Calculated properties

AgCu2VSe4 (space group P-42m) was studied in PBEsol, where its E_form equals -0.41 eV atom⁻¹.
Cd2Al2S2Se3 (space group P-3m1) (on the lattice of Mg2Al2S2Se3) was studied in r2SCAN+D3(BJ), where its softest optical mode frequency at q = 0 (negative if unstable) equals 40.31 1/cm.
ordered InGaS2.5Se0.5 (space group C2) (-1.5% uniaxial strain along [100]) was studied in PBEsol (remark: doubtful: the gap is so narrow that the bands may be crossed or inverted), where its calculated electronic band gap equals 0.07 eV.
As2SO6 (space group C2/c) was studied in r2SCAN, where its softest optical mode frequency at q = 0 (negative if unstable) equals 61.67 1/cm, its average electronic part of the relative permittivity equals 3.224 and its static refractive index n(0) averaged over directions equals 1.796.
Nb3Ti3Ge2Si (space group P-62m) was studied in LDA, where its mean atomic volume equals 15.5 Å3/atom.
InSc3Ag2 (space group P4/mmm) was studied in LDA, where its near-Fermi-level density of states (DOS, window half-width ≈ 0.2 eV) equals 0.881 states/eV per atom.
Within rVV10, Mg3AuAl3Si2 (space group P-62m) is found to have a mean atomic volume of 18.1 Å3/atom.
Within HSE06, zirconium orthogermanate (space group Cmmm) (-0.8% biaxial strain in the (010) plane) is found to have a calculated electronic band gap of 3.23 eV.
CsTlBa2Br6 (space group R3) was studied in PBEsol (remark: without LO-TO splitting), where its highest phonon wavenumber at q = 0 (without LO–TO splitting) equals 134 1/cm.
Within LAK, CsRbBi2S4 (space group C2) (+1.2% shear strain between [100] and [010]) is found to have a calculated minimum direct band gap of 2.237 eV.
B20 ruthenium monosilicide (+3% uniaxial strain along [001], other dimensions held) was studied in PBEsol, where its softest optical mode frequency at q = 0 (negative if unstable) equals 157.4 1/cm.
caesium nitrite (space group Cm) was studied in PBEsol, where its E_form equals -1.03 eV atom⁻¹. Measurements on CsNO2 (cubic, Pm-3m) find a formation enthalpy of -369.4 kJ/mol (298 K).
rock-salt MgS (space group Fm-3m) was studied in HSE06@PBE, where its calculated electronic band gap equals 3.88 eV.
Within r2SCAN, FeSi-type PdAl (+1% biaxial strain in the (001) plane) is found to have a near-Fermi-level density of states (DOS, window half-width ≈ 0.2 eV) of 0.257 states/eV per atom, a strain energy of 2.454 meV per atom and a ⟨σ∥⟩ (tension positive) of 2.705 GPa.
Zr2PtS4Se2 (space group P3m1) was studied in rVV10, where its softest optical mode frequency at q = 0 (negative if unstable) equals 23.30 1/cm.
Within PET-OMAD-S (machine-learned potential), GaAlAsBi (space group P3m1) is found to have an E_form of -0.09 eV atom⁻¹.